Calculations on the vacancy-vacancy pair (v_O–v_O) in β-gallia (O sites with 3 Ga ligands, mean bond length 1.91 Å, and 3 Ga ligands, mean bond length 1.87 Å, net spin moment 0 μB when the charge is +2 and 1 μB when it is +1) with DD-r²SCAN (remark: one charge is never the lowest (negative U)) yield a mass-weighted lattice relaxation ΔQ between the +2 and +1 charge states of 5.05 amu^½ Å and a maximum ionic displacement between the +2 and +1 charge states of 0.54 Å.